At the HSE06 level, CdV2O6(010) surface in C2/m (7.2 Å thin film) shows an ionization potential (IP) of 8.54 eV.
According to PET-OMAD-S (machine-learned potential), MgZnSSe in P3m1 has a cell volume per atom of 22.5 Å3/atom.
According to rev-vdW-DF2, chalcopyrite CuGaSe2(110) surface in I-42d (8.0 Å thin film) (remark: doubtful: it includes the strain energy of another functional's geometry) has a surface energy γ of 0.49 J/m^2.
According to CHGNet 0.3.0 (machine-learned potential), FeSbO4 in I41md has an elastic stiffness coefficient c44 of 56.06 GPa, a ν (Hill average) of 0.309, a speed of sound (longitudinal, polycrystalline) of 6.008 km s⁻¹, a polycrystalline transverse sound velocity of 3.156 km s⁻¹ and a Debye temperature derived from elastic moduli of 465.2 K.
According to HSE06@PBE, the (100) surface of Ag3PS4 in Pmn21 (11.3 Å film) has a conduction band minimum below the vacuum level of 3.43 eV.
According to SCAN, the point defect v_Ge[0] in SnGe in R-3m (28 atoms per supercell) has an electronic density of states near the Fermi level (within about 0.4 eV) of 0.277 states/eV per atom.
At the PET-OMAD-S (machine-learned potential) level, HgS(10-10) surface in P63mc (10.8 Å thin film) shows a surface energy γ of 0.31 J/m^2.
According to LDA, an ultrathin sheet of Mn2FeO6 in Cmce (1L nanosheet) (remark: not the ground state; doubtful: it includes the strain energy of another functional's geometry) has a ΔHf of -1.71 eV per atom.
According to r²SCAN, AlB2N3 in Cc has a cell volume per atom of 8.9 Å3/atom.
At the LDA level, Mg4AlInB12 in Immm (remark: doubtful: it includes the strain energy of another functional's geometry) shows a ΔHf of -0.04 eV per atom.
According to PBE, the point defect v_C[0] (next to 3 Si and 1 Sn) in Sn2Si3C4Ge in P3m1 (40 atoms per supercell) has an electronic density of states near the Fermi level (within about 0.4 eV) of 0.146 states/eV per atom.
According to HSE06@PBE, Li3AlGa2S6 in C2 has a calculated smallest valence-to-conduction band gap at the same k-point of 2.590 eV.